Computed values

| Crystal | Space group | Functional | Result |
|---|---|---|---|
| Nb$_{6}$TlTe$_{3}$S$_{5}$ | P$\bar{6}$ | r²SCAN | calculated energy band gap 0.00 eV |
| Ti$_{3}$B$_{5}$C | P$\bar{6}$2m | r²SCAN | K$_{0}$ 268 GPa |
| NaLaSe2 | R-3m | r2SCAN+rVV10 | D$_{calc}$ 4.74 g cm⁻³; signed distance to the hull of all other phases (positive above) -44 meV per atom; cohesive energy 4.70 eV per atom |
| PbAgF$_{8}$ | P2/m | r²SCAN | D$_{calc}$ 5.43 g cm⁻³; signed distance to the hull of all other phases (positive above) 53 meV per atom; cohesive energy 2.72 eV per atom |
| Nb$_{2}$CdO$_{6}$ | C2/m | HSE06 | calculated minimum direct energy gap 4.82 eV |
| Li$_{5}$OI$_{3}$ | P4/mmm | PBE | calculated energy band gap 4.14 eV |
| CuMnThGe$_{2}$ | P4/nmm | r²SCAN | formation energy -0.54 eV per atom |
| fcc NiH | - | r²SCAN | cell volume per atom 6.2 Å^3/atom |